1. wurtzite ZnS with Mg on 4.17% of the cation sites, stress-free, one quasi-random Zn46Mg2S48 cell, single domain: DFT (LDA) (remark: not checked against measurements) piezoelectric constant e33 0.22 C m⁻², piezoelectric constant e31 -0.18 C m⁻², piezoelectric constant e15 -0.12 C m⁻², piezoelectric stress constant e31,f of a clamped thin film -0.24 C m⁻²
2. O_i near Al2O3/As-terminated In0.5Ga0.5As(001), 3.1 Å into the In0.5Ga0.5As from interface 1, the upper As-terminated (001) face of In0.5Ga0.5As against Al2O3, bonded to 1 As + 1 Ga at charge 0, bonded to 1 Al + 1 Ga at charge -2: DFT-HSE06 (remark: one site in one model; not converged with the cell's size; its depth differs with its charge; this method missed its lab check) spacing of the (q/q−1) and (q+1/q) charge transition levels, U_eff = ε(q/q−1) − ε(q+1/q), at q = -1 -0.31 eV
3. W(110) surface carrying 7.1 adsorbed bromine atoms per nm², with no termination before adsorption, removal of one surface atom as WBr5(g), in-plane supercell area: 0.85 nm2: r2SCAN+rVV10 (remark: not checked against measurements; an upper bound) energy required for removal at the least strongly held site found, any ligands being taken from the surface 11.72 eV
4. dissociation of adsorbed cyclo[CCHCHCHCH] into cyclo[CCCHCHCH]* and H* on Ir(100): optB88-vdW//rev-vdW-DF2 (remark: not checked against measurements) reaction energy relative to isolated adsorbed species, without coadsorbate interactions -0.03 eV
5. AlN with dual cation substitution by Li (4.17%) and P (4.17%) in the layered-hexagonal (h-BN-type) phase, layers held planar, fully relaxed, single Al44Li2P2N48 SQS: r2SCAN+rVV10 mean Bader charge on Al atoms 2.53 e, mean Bader charge on Li atoms 0.87 e, mean Bader charge on P atoms 3.33 e, mean Bader charge on N atoms -2.49 e
6. α-cristobalite SiO2(101) with 4.9 single silanols per nm², reaction O-Mn(C5H5)* + H2S → O-Mn(SH)* + CpH (co-reactant's ligand exchange; following O-H* + MnCp2 → O-Mn(C5H5)* + CpH; the grafted Mn is bonded to one O and one OH of the surface), 1.63 nm² cell: r2SCAN+rVV10 (remark: the reference surface isn't in its lowest form; the reference surface relaxed to a lower form) zero-point vibrational energy (ZPVE) correction to the barrier height, measured from the adsorbed state -0.09 eV, zero-point correction to E_TS, with the separated reactants as the zero of energy -0.02 eV, ZPE correction to the adsorption energy of the unreacted adsorbed state 0.07 eV, ΔZPE of reaction (separated reactants → separated products) 0.09 eV
7. monoclinic HfO2 (P21/c), Y_Hf-Nb_Hf associate, charge +1, spin 1/2, about C1 symmetry, nucleus: Nb with 7 O at 1.88 to 2.24 Å, part of the defect, 3.71 Å from the atom with the most spin: r2SCAN on HSE06 geometries Voronoi spin population of the atom -0.002 electrons
8. CH3CH2I* dissociation to CH3CHI* + H* on C6H6/Mo(110) with 1.7 C6H6 species/nm², periodic surface cell of 1.75 square nanometres: rev-vdW-DF2 (remark: this method missed its lab check on clean surfaces' barriers; the clean surface's value is doubtful; only an estimate, as no saddle converged; a reactant or product has no intact minimum; the clean surface's cell may differ in width; further bonds break past the saddle) difference in gas-referenced transition-state energy between the covered and clean surfaces (covered − clean) -0.04 eV
9. B on Ru's site in amorphous Ru50Ti50, mean over sites: PBEsol on r2SCAN geometries (remark: not checked against measurements; a learned potential made the glass; only 1 site gave a value; sites were chosen for an easy hop of the host's atom) impurity–vacancy binding energy with a neighboring V_Ru (positive values mean attraction) -0.27 eV, vacancy exchange barrier with a neighboring Ru vacancy 0.64 eV
10. amorphous In-Ga oxide (In:Ga = 1:5), O atom (bonded to 3 Ga; to 2 Ga without the defect; 3.50 Å from the defect) at an O vacancy holding one H (charge -1; as H on metal; the missing O was bonded to 3 Ga; nearest metals Ga at 1.4 Å, Ga at 1.9 Å, Ga at 2.0 Å, Ga at 3.2 Å and Ga at 3.5 Å): DFT-r2SCAN (remark: such values missed their lab check; a learned potential made the glass; metals trap two of the electrons, and in HSE06 such forms are almost never as stable as charge +1) ¹⁷O quadrupolar coupling constant C_Q 6.39 MHz, quadrupole asymmetry parameter η 0.34
11. h-BN (P63/mmc), Mg_B-B_N associate, at the measured lattice, charge 0, spin 1/2, about C1 symmetry, nucleus: N with 3 B at 1.42 to 1.47 Å, 2.72 Å from the atom with the most spin: r2SCAN on HSE06 geometries (remark: in a test radical the isotropic part was over 25% off the all-electron value) a_iso(¹⁴N) 2.01 MHz, axial part b of the ¹⁴N hyperfine interaction (A∥ = a_iso + 2b) 1.82 MHz
12. gas-phase dissociative electron attachment e⁻ + LaCl2(OEt) → LaCl2 + OEt⁻: CCSD(T)//ωB97X-D3(BJ) (remark: not checked against measurements) thermodynamic energy threshold E_thr at 0 K 3.43 eV
13. InAlP2 (P-4m2), point defect Sb_P: DFT-HSE06 nearest-neighbour distance d_NN of Sb (neighbour: Al), charge +1 2.62 Å, magnitude of the Sb displacement from its lattice site for defect charge +1 0.07 Å, nearest-neighbour distance d_NN of Sb (neighbour: Al), charge 0 2.60 Å, magnitude of the Sb displacement from its lattice site for defect charge 0 0.00 Å
14. isolated ZnO(0001) slab of 6 cation planes built from the P6_3mc wurtzite phase, 2×2 supercell, 3 F⁻ adsorbed on the positive surface and as many H⁺ on the negative surface per 36 Å² cell: LDA on r2SCAN+rVV10 geometries (remark: not checked against measurements; unsure, as the film's gap is nearly or fully closed in r2SCAN+rVV10; includes the effect of the field from its faces' net charge) surface excess energy per unit area relative to the parent crystal and gaseous HF at 0 K, averaged over both sides 0.603 J/m², formation energy from bulk wurtzite (P63mc) and free HF molecules at 0 K 113.4 meV per cation
15. surface dissociation step CH2NH2* + * → CHNH2* + H* on Si/Ti-terminated Ti5Si3(0001): rev-vdW-DF2 (remark: the program warned about an electronic state; the barrier may be too low, as DFT didn't follow the whole path) carbon-hydrogen distance in the activated complex (bond being broken) 1.96 Å, imaginary frequency of the transition state (magnitude, rigid slab) 462 1/cm, net Bader charge on the adsorbate in the activated complex -1.09 e, change in forward activation energy on including zero-point energy -0.18 eV
16. TiSi2(C54)(001), rearranged from the bare surface, at 0.6 adsorbed S per nm², removal of one surface atom as SiS(g), in-plane supercell area: 1.57 nm2: r2SCAN+rVV10 (remark: not checked against measurements; a rebuilt layer, which a real surface needn't reach; an upper bound) energy required for removal at the least strongly held site found, any ligands being taken from the surface 4.59 eV